DFT results

- a free-standing (111) film of 5 cation layers cut from polar orthorhombic (Pca21) HfO2, polar axis c, with 6 H2O taken up on each face per 45 Å² cell: r²SCAN+rVV10 (remark: this method missed its lab check; includes the effect of the field from its faces' net charge) total-energy change on adsorption per H2O added to the pristine slab (negative if stabilizing) -1.138 eV
- vacuum-separated Hf0.5Zr0.5O2 (011) slab containing 8 cation planes and constructed from the non-centrosymmetric orthorhombic structure (space group Pca2_1), polar along c, Hf and Zr ordered in alternate layers, after adsorption of 1 H2O on each face of the 37 Å² cell: r²SCAN on r²SCAN+rVV10 geometries (remark: the same calculation in r2SCAN+rVV10 missed its lab check; includes the effect of the field from its faces' net charge; it may have no barrier to the lower form; rough, as the bare film leaves this phase; only metastable) total-energy change on adsorption per H2O added to the pristine slab (negative if stabilizing) -1.042 eV
- vacuum-separated ZrO2 (001) slab containing 6 cation planes and constructed from the non-centrosymmetric orthorhombic structure (space group Pca2_1), 27 Å² surface cell with 1 N on the positive face and 1 F on the negative, each in place of one O, polar along [001]: LDA on r²SCAN+rVV10 geometries (remark: not checked against measurements; rough, as the bare film leaves this phase) energy change from the bare film (per pair of charges put on the faces, taking up HF and NH3 and giving off H2O, negative if favorable) 1.066 eV